{"formula": "hexagonal La2O3", "sg": "P-3m1", "case": "vacancy-mediated Sc diffusion on the La sublattice, path: the lowest for long-range travel within one plane, charge -3", "xc": "HSE06", "remark": "a rival form or path lies close; not checked against measurements", "migration volume (positive if pressure raises the barrier) [Å³]": 7.7, "slope of the migration barrier with tensile biaxial strain in the (001) plane [meV/%]": -108, "slope of the migration barrier with tensile strain under uniaxial stress along [100] (minimum over orientations) [meV/%]": -144, "slope of the migration barrier with tensile strain under uniaxial stress along [100] (maximum over orientations) [meV/%]": 207}
{"formula": "amorphous Ga2O3", "case": "O atom (bonded to 3 Ga at 1.84 to 1.97 Å) (the lower in coupling of 2 such), defect-free, quenched sample 7", "xc": "HSE06 on r2SCAN geometries", "remark": "such values missed their lab check; a learned potential made the glass", "quadrupole coupling C_Q of ¹⁷O [MHz]": 5.70}
{"formula": "hydrogenated amorphous carbon (a-C:H) with 36% H (modelled as C96H54)", "case": "reaction C=C + NH3 → C(NH2)-CH of one molecule with one C=C bond, at one 1.32 Å bond picked as typical, with the attacked C bonded to 3 C, and the double bond's other C to 3 C at angles of 116° and 126° to the bond", "xc": "rev-vdW-DF2 on r2SCAN+rVV10 geometries", "remark": "not checked against measurements; the glass is a bond-switching model", "energy of the molecule beside the bond before it reacts (relative to the free gas and the empty glass) [eV]": -0.39}
{"formula": "reactant complex of the gas-phase ligand exchange ScCp2Cl + AlCl3 → ScCpCl2 + AlCpCl2", "case": "S = 0", "xc": "r2SCAN-D4//ωB97X-D3(BJ)", "remark": "not checked against measurements", "enthalpy at 298 K relative to the separated reactants [kJ/mol]": -172.9}
{"formula": "transition state for the gas-phase silylation reaction VCl4 + SiHCl3 → V(SiCl3)Cl3 + HCl", "case": "on the doublet surface", "xc": "ωB97X-D3(BJ)", "remark": "spin-contaminated", "H-Cl distance (forming bond) [Å]": 1.40, "H-Cl Mayer bond order (forming bond)": 0.60}
{"formula": "Mo in place of one Co atom 1.9 Å below the Co/Si-terminated CoSi2(110) surface", "case": "Mo relaxes off the site", "xc": "r2SCAN+rVV10 on rescaled rev-vdW-DF2 geometries", "remark": "the same calculation in rev-vdW-DF2 missed its lab check on pure metals; metastable, as the impurity lies lower away from the site; reference state: metastable, as the impurity lies lower away from the site", "segregation energy (from the like site 3.8 Å deep, negative if this site is favored) [eV]": -0.50}
{"formula": "alpha-Al2O3", "sg": "R-3c", "case": "F on O's site next to Mg on Al's site, charge +1, spin 1/2, about C1 symmetry, nucleus: Al with 6 O at 1.83 to 1.98 Å, 1.88 Å from the atom with the most spin", "xc": "DD-PBE0 on HSE06 geometries", "remark": "HSE06, which gave the structure, may spread the hole too far; the isotropic part lacks core polarization", "isotropic ²⁷Al hyperfine coupling a [MHz]": -22.7, "axial ²⁷Al hyperfine coupling b (A∥ = a + 2b) [MHz]": 1.03}
{"formula": "t-phase HfO2 (space group P42/nmc) with 6.25 cation% Si and 6.25 cation% Ce", "case": "σ = 0, single SQS configuration, Hf28Si2Ce2O64", "xc": "HSE06 on r2SCAN+rVV10 geometries", "remark": "the same calculation in r2SCAN+rVV10 missed its lab check; the tetragonal cell is distorted, and is tetragonal only on average", "energy relative to the polar Pca21 phase [meV per formula unit]": -59.3}
{"formula": "Si-C scission in Si(OH)3-C2H5 by H3O⁺-mediated hydrolysis in water, modelling a low-k film before or after plasma exposure", "case": "3 more waters included explicitly, 1 mol dm⁻³ etchant, proceeds dissociatively", "xc": "ωB97M-V/SMD//B3LYP-D4", "remark": "this method missed its lab check; no saddle was found, so a constrained structure stands in for it; probably too high, as the hydronium must stay beside the bond", "Gibbs energy of the second transition state relative to the separated reactants (Si-O forms, 25 °C) [kJ/mol]": 144.0}
{"formula": "bare Rh(111)", "case": "Zn atom (bonded to 3 Rh of the surface) of the adsorbed product of the step ZnEt* → Zn* + Et* (earlier: ZnEt2 dissociates at its bond to Et), coverage 1.01 per nm²", "xc": "RPBE ΔSCF on r2SCAN+rVV10 geometries", "remark": "its lab check passed, but had no case like this; its calibration, in a metal, may not carry over; the product may have lower forms", "core-level Zn 2p3/2 binding energy (from the Fermi level, calibrated to one measured line) [eV]": 1021.05}
{"formula": "bare Al(111) surface", "case": "ordered monolayer of the carboxylic acid C3H6O2 (R-COOH → RCOO* + ½ H2, R = ethyl), packing density 4.15 molecules/nm², 2 per supercell", "xc": "r2SCAN+rVV10 on rev-vdW-DF2 geometries", "remark": "not checked against measurements", "work function of the uncoated surface [eV]": 4.15}
{"formula": "gaseous AsH(CF3)", "case": "name: hydrido(trifluoromethyl)arsenic", "xc": "binary-encounter-Bethe (BEB) theory on G0W0 levels//ωB97X-D3(BJ)", "remark": "this method missed its lab check", "peak total electron-impact ionization cross section [Å²]": 8.83}
{"formula": "HfSe2-supported ZrSSe layer (Se-Zr-S upward) in AbC CaB registry", "case": "registry given bottom first, anions in caps, strained to a shared lattice constant a", "xc": "rev-vdW-DF2", "remark": "not checked against measurements", "electrostatic potential step (vacuum above minus below) [mV]": 15.0}
{"formula": "otherwise hydrogen-terminated Si(111) surface", "case": "band of the symmetric Si-H stretch of SiH2 bonded to Cl and Si (one mode per cell) at the reacting site after the step SiH2Cl2(g) → SiH2Cl* + Cl* (at two neighbouring top atoms (bare Si and bare Si)), 1.2 nm² supercell", "xc": "PBEsol", "remark": "the product may have lower forms", "mean length of the stretching bonds [Å]": 1.499}
{"formula": "WC", "sg": "P-6m2", "case": "Cd migration by the vacancy mechanism, on W's site, paired with a vacancy of W", "xc": "optB86b-vdW on r2SCAN geometries", "remark": "not checked against measurements", "solute-vacancy binding energy (positive if they attract) [eV]": 1.00}
{"formula": "hexagonal SiC", "sg": "P6_3mc", "case": "primary Si recoil, 4H structure, 0 K, supercell of 192 atoms, struck atom 4-fold coordinated by C on one of the symmetry-distinct sites, initial kinetic energy 61.6 eV, directed ≈3° from [0001] and 3° from the line to a bonded atom, aimed 0.1 Å wide of the C atom 1.9 Å down the path, one simulation", "xc": "r2SCAN molecular dynamics", "distance of the struck atom from its site (at 36.92 fs) [Å]": 2.18, "distance of the struck atom from its site (at 56.14 fs) [Å]": 2.27, "distance of the struck atom from its site (at 82.6 fs) [Å]": 2.44, "distance of the struck atom from its site (at 123.22 fs) [Å]": 1.69, "distance of the struck atom from its site (at 183.95 fs) [Å]": 1.25, "distance of the struck atom from its site (at 276.5 fs) [Å]": 1.94}
{"formula": "cluster of 2 Co atoms on a MoTe2 monolayer", "case": "energetically best mounded or standing shape", "xc": "r2SCAN+rVV10", "remark": "an atom lies within the surface", "shortest Co-Co distance within the cluster [Å]": 2.66, "shortest distance to a surface Mo atom [Å]": 2.26, "net Bader charge on the cluster [e]": 0.05, "net Hirshfeld spin moment on the cluster [μB]": 2.2, "adhesion energy against the free cluster frozen in this shape (positive if bound) [eV]": 4.52}
{"formula": "C", "sg": "Fd-3m", "case": "interstitial B, net spin 0 μB at charge +1 and 1 μB at charge 0, in a metastable form at charge +1", "xc": "HISS", "remark": "this method missed its lab check", "transition level above valence band (+1/0) [eV]": 1.33, "transition level below conduction band (+1/0) [eV]": 4.69}
{"formula": "N-decorated O vacancy near the interface of amorphous Al2O3 on amorphous InGa3Zn2O8", "case": "distance from interface 2 into the amorphous InGa3Zn2O8: 0.8 Å", "xc": "TASK", "remark": "one site in one model; the glass itself may hold the carrier; the passivant doesn't stay bonded at the defect; includes a wider rearrangement of the stack; an unsure charge correction; the same calculation in HSE06 missed its lab check", "transition level above valence band of amorphous InGa3Zn2O8 (+5/+4) [eV]": 0.89, "transition level above valence band of amorphous InGa3Zn2O8 (+4/+1) [eV]": 0.90}
{"formula": "bare C54-TiSi2(001)", "case": "C atom (bonded to 3 H and N; one of 8 alike) of intact adsorbed Hf(NMe2)4, coverage 0.64 per nm²", "xc": "RPBE ΔSCF on r2SCAN+rVV10 geometries", "remark": "not checked against measurements; the thin slab distorts; the surface is metastable, as it has a lower form", "core-level C 1s binding-energy shift (relative to C bonded to 3 H and N in gaseous Hf(NMe2)4, a mean over 8 such atoms, after adding the adsorbate-free surface's work function) [eV]": -1.66}
{"formula": "Pca2₁ ZrO2 with 6.25% La on cation sites, compensated by vacancies on 1.56% of O sites", "case": "polar-phase (111) in-plane lattice, ε∥ = 0%, this phase in its lowest-energy epitaxial orientation, single quasirandom Zr30La2O63 supercell", "xc": "r²SCAN", "remark": "not checked against measurements", "computed band gap (counting any defect levels) [eV]": 3.88}
{"formula": "protonolysis reaction AlH(CH3)(OH)(g) + H2O(g) → AlH(OH)2(g) + CH4(g)", "xc": "r2SCAN-D4//ωB97X-D3(BJ)", "reaction enthalpy at 298 K [kJ/mol]": -143.3}
{"formula": "amorphous indium gallium zinc oxide with an atomic ratio of In:Ga:Zn = 2:3:1", "case": "O atom (bonded to 3 In and 1 Zn; 3.06 Å from the defect) at an O vacancy (charge 0; the missing O was bonded to 2 In and 2 Ga; nearest metals Ga at 1.6 Å, In at 1.8 Å, In at 2.5 Å, Ga at 2.8 Å and Zn at 2.9 Å)", "xc": "r²SCAN", "remark": "not checked against measurements; a learned potential made the glass; with the core hole its sign may differ", "initial-state O 1s binding-energy shift (relative to its element's mean in the defect-free film) [eV]": 0.50, "initial-state O 1s binding-energy shift (relative to the same atom without the defect) [eV]": 0.00}
{"formula": "a-InZnO (In:Zn = 1:5)", "case": "O atom (bonded to 2 In and 1 Zn; to 2 In and 2 Zn without the defect; 2.31 Å from the defect) at an O vacancy (charge 0; the missing O was bonded to 2 In and 2 Zn; nearest metals In at 1.2 Å, Zn at 2.0 Å, In at 2.5 Å, Zn at 2.7 Å and Zn at 3.6 Å)", "xc": "r²SCAN", "remark": "such values missed their lab check; a learned potential made the glass", "quadrupole coupling C_Q of ¹⁷O [MHz]": 4.97, "field-gradient asymmetry η": 0.48}
{"formula": "α-cristobalite SiO2(101) with 4.9 single silanols per nm²", "case": "C atom (in C5H7CuO2; bonded to O and 2 C; one of 2 alike) of the adsorbed product of the step O-H* + Cu(acac)2 → O-Cu(acac)* + Hacac, coverage 0.61 per nm²", "xc": "r2SCAN ΔSCF on r2SCAN+rVV10 geometries", "remark": "its lab check passed, but had no case like this; the product may have lower forms", "core-level C 1s binding energy (from the vacuum level of the adsorbate-free surface, calibrated to one measured line) [eV]": 292.92}
{"formula": "B-Nb2O5", "sg": "C2/c", "case": "Co on Nb's site", "xc": "r²SCAN", "unpaired electrons (charge +6)": 2, "unpaired electrons (charge +1)": 3, "unpaired electrons (charge 0)": 2, "unpaired electrons (charge -3)": 3, "local moment on the Co atom (charge +6, in its PAW sphere) [μB]": 0.40, "local moment on the Co atom (charge +1, in its PAW sphere) [μB]": 1.00}
{"formula": "hydroxylated wurtzite ZnO(0001), with 5.6 bridging OH per nm²", "case": "O atom (in C4H9O; bonded to C, and to 2 Zn of the surface) of the adsorbed product of the step OH* + tBuOH → OtBu* + H2O, coverage 0.92 per nm²", "xc": "r2SCAN on r2SCAN+rVV10 geometries", "remark": "the slab has an unscreened polarization field; the product may have lower forms", "Bader charge of O (ground state) [e]": -1.20, "Bader charge of O (with the core hole, counting its charge) [e]": -0.74, "adsorbate's gain of Bader electrons with the core hole (which overstates the charge transfer)": 0.29}
{"formula": "amorphous organosilicate dielectric (SiCOH) containing one -CH3 group per silicon atom (simulated as Si22C22O33H66)", "case": "reaction Si-O + H2S → Si-SH + H-O of one molecule with one Si-O bond, bare-glass geometry at one representative 1.62 Å bond, attacked Si (3 O, 1 C), leaving O (2 Si, 148° to the bond)", "xc": "r2SCAN+rVV10", "remark": "the glass is a bond-switching model", "Bader charge of the attacked Si [e]": 3.16, "Bader charge of the leaving O [e]": -1.64}
{"formula": "Ir_i in amorphous GeS2", "case": "EF = E_CBM − Eg/2", "xc": "HSE06 on r2SCAN geometries", "remark": "not checked against measurements; a learned potential made the glass; no lower charge was tried; the guest binds to a flaw of the glass in some cells", "most stable charge state [e]": -1}
{"formula": "Si–Si bond oxidation in Si(SiH3)(OH)2-SiH3 (Si cluster model) by aqueous HO2⁻", "case": "stepwise oxidative pathway, 1 M etchant, 4 added explicit waters", "xc": "B3LYP-D4/C-PCM", "remark": "this method missed its lab check", "Gibbs energy rise at 25 °C (between the two points that set ωB97M-V's barrier) [kJ/mol]": 48.7}
{"formula": "amorphous form of In2O3", "case": "O atom (bonded to 3 In; 3.76 Å from the defect) at interstitial H (charge -1; as H on metal; nearest metals In at 1.9 Å, In at 2.1 Å, In at 2.9 Å, In at 3.3 Å and In at 3.4 Å)", "xc": "HSE06 on r2SCAN geometries", "remark": "such values missed their lab check; a learned potential made the glass; usually not the lowest form at this charge", "quadrupole coupling C_Q of ¹⁷O [MHz]": 5.26}
{"formula": "RhCl(CO)···Cl2 precursor complex on the gas-phase oxidative-addition pathway to RhCl3(CO)", "case": "spin triplet", "xc": "ωB97X-D3(BJ)", "entropy at 298 K and 1 bar relative to the separated reactants [J/(mol K)]": -109.6, "total Hirshfeld charge on the first reactant's atoms [e]": -0.10, "net spin population on the first reactant's atoms": 1.92}